formula & space group & system & method & remark & E_vac − E_F [eV] \\
\hline
ZrMoO₄ (110) surface & I4₁/amd & 7.0-Å-thick slab & PBEsol & doubtful & 3.53 \\